{"compound": "Fe4B6O13", "space_group": "Cc", "method": "r2SCAN+U", "energy of formation [eV/atom]": -2.20}
{"compound": "AcAlO₃", "space_group": "Pm-3m, No. 221", "method": "r2SCAN with the gap of HSE06, with independent particles", "highest principal long-wave refractive index": 1.98, "energy of the single oscillator that stands for its dispersion [eV]": 12.0}
{"compound": "MoTa (1 5 1) surface", "space_group": "Cmmm, No. 65", "method": "r²SCAN", "work function [eV]": 4.36}
{"compound": "LiSTl", "space_group": "P4/nmm, No. 129", "method": "r²SCAN", "shear modulus [GPa]": 10, "Young's modulus [GPa]": 26}
{"compound": "NO₅TaTiV₂", "space_group": "P1, No. 1", "method": "r2SCAN+U with independent particles and r2SCAN+U's gap, at long wavelengths", "long-wave birefringence by independent particles": 0.277, "long-wave refractive index by independent particles": 2.98}
{"compound": "BeHfTe", "space_group": "Cmcm, No. 63", "method": "r²SCAN", "logarithmic mean energy of the phonons that couple in r2SCAN [meV]": 16.7, "product of λ and the phonons' mean square energy in r2SCAN [meV²]": 220}
{"compound": "AsNbO₄", "space_group": "Pna2₁, No. 33", "method": "r²SCAN", "volume [Å³/atom]": 13.4}
{"compound": "C₃Mg₄N₁₃Zr₁₂", "space_group": "R-3m, No. 166", "method": "r²SCAN", "bulk modulus [GPa]": 237}
{"compound": "AgHg3", "space_group": "Pm-3m", "system": "(210) surface", "method": "r²SCAN", "surface energy [J/m2]": 0.21}
{"compound": "As₂Ge₃HgSi₄", "space_group": "C2, No. 5", "method": "G0W0 with spin-orbit coupling", "calculated band gap [eV]": 1.00}
{"compound": "AsBiCdCs₂Sr", "space_group": "Pmc2₁, No. 26", "method": "HSE", "calculated least direct gap [eV]": 0.81}
{"compound": "Y3CoO", "space_group": "Pnma", "method": "r²SCAN", "net moment [μB/atom]": 0.00}
{"compound": "Mg₃N₇Ti₄", "space_group": "C2/m, No. 12", "system": "spin-orbit: if heavy", "method": "r²SCAN", "resistivity at 300 K of a square wire 8 nm wide in r2SCAN, with any correction for spin-orbit coupling [μΩ cm]": 60.5}
{"compound": "Cl₄Ga₂In₂Se₃Te", "space_group": "P1, No. 1", "method": "r2SCAN with the gap of HSE06, with independent particles", "film's extinction coefficient k at 193 nm": 1.25, "film's refractive index n at 193 nm": 2.31}
{"compound": "Co₄Mn (11-20) surface", "space_group": "R-3m, No. 166", "method": "r²SCAN", "surface energy [J/m2]": 2.35}
{"compound": "RbBiO3", "space_group": "Pn-3", "method": "r²SCAN", "volume [Å³/atom]": 17.6}
{"compound": "BaNiO3", "space_group": "P63cm", "system": "temperature: 300", "method": "Boltzmann equation in r2SCAN", "mean lattice thermal conductivity at 300 K by the Boltzmann equation in r2SCAN [W/(m K)]": 13.98, "lattice thermal conductivity in r2SCAN at 300 K in the worst direction [W/(m K)]": 2.62, "ratio of the lattice thermal conductivity in r2SCAN at 300 K in the best direction to that in the worst": 14.0, "mean width of the phonons, as a share of their frequency, in r2SCAN at 300 K [%]": 1.5, "share of the lattice thermal conductivity that is tunnelling between modes at 300 K by the Boltzmann equation in r2SCAN [%]": 6.12}
{"compound": "Al₉C₁₀Mg₅Y", "space_group": "P1, No. 1", "method": "HSE", "calculated band gap [eV]": 2.17}
{"compound": "ClInS₂Sb₂Se₂", "space_group": "C2/m, No. 12", "method": "r2SCAN+rVV10", "net moment [μB/atom]": 0.00}
{"compound": "U2Fe2C3", "space_group": "C2/m", "system": "(20-1) surface", "method": "r²SCAN", "work function [eV]": 2.74}
{"compound": "HfNb3C4", "space_group": "P-3m1", "system": "(10-10) surface", "method": "GGA-PBEsol", "surface energy [J/m2]": 2.51}
{"compound": "La₄O₇Se₃", "space_group": "P-1, No. 2", "method": "HSE", "calculated least direct gap [eV]": 3.33}
{"compound": "Mg4P6N12Te", "space_group": "R3m", "method": "first-order quasi-harmonic phonons in HSE06 (with r2SCAN's k-mesh correction)", "volume at 300 K with vibrations by HSE06 [Å³ per atom]": 13.23, "share of the positive part of the expansion at 300 K that modes with a negative Grüneisen parameter cancel, by HSE06 [%]": 13}
{"compound": "CdO₅Sn₂", "space_group": "Cmcm, No. 63", "system": "wavelength: 355, thickness: 2000, diameter: 80, bias: 5, gap: HSE06, bands: semilocal", "method": "a photodiode's simulation (drift-diffusion, with HSE06's gap and AMSET on r2SCAN's bands)", "photodiode bandwidth [GHz]": 7.62, "quantum efficiency at 355 nm [%]": 100, "bandwidth-efficiency product [GHz]": 7.62, "saturation current density [A/cm²]": 604.3}
{"compound": "ZrNb3", "space_group": "Fm-3m", "method": "r²SCAN", "shear modulus [GPa]": 20, "Young's modulus [GPa]": 57, "observed": "Nb0.75Zr0.25 (alloy, Im-3m): Young's modulus = 84.8 GPa (polycrystal, 300 K, 0.25 mm wire)"}
{"compound": "Ni3Ga2Ge", "space_group": "P6/mmm", "method": "r²SCAN", "density [g/cm³]": 7.74, "energy above competing phases [meV/atom]": 39, "cohesive energy [eV/atom]": 4.22, "states at Fermi level [per eV per atom]": 0.53}
{"compound": "AlKSn₅", "space_group": "C2, No. 5", "method": "r2SCAN+rVV10", "volume [Å³/atom]": 32.4}
{"compound": "HfPtS₄", "space_group": "P-3m1, No. 164", "method": "r2SCAN+rVV10", "density [g/cm³]": 6.73, "energy above competing phases [meV/atom]": 7, "cohesive energy [eV/atom]": 5.30}
{"compound": "AsCd₂I", "space_group": "I-42d, No. 122", "method": "GGA-PBEsol", "energy of formation [eV/atom]": -0.23}
{"compound": "CoLaMg", "space_group": "Cmcm, No. 63", "method": "r²SCAN", "shear modulus [GPa]": 20, "Young's modulus [GPa]": 52}
{"compound": "Dy2Pd2Pb", "space_group": "P4/mbm", "method": "r²SCAN", "phonon-limited resistivity at 300 K [μΩ cm]": 27.3}
{"compound": "GeIn₂MgP₄", "space_group": "I-42m, No. 121", "system": "bands: hse06, direction: fastest, kelvin: 300, field: 100, length: 50", "method": "ensemble Monte Carlo (on r2SCAN's valleys corrected by HSE06)", "mean velocity of electrons over their first 50 nm at 100 kV/cm [10⁷ cm/s]": 1.69, "electron mobility along the field by Monte Carlo [cm²/(V s)]": 2100}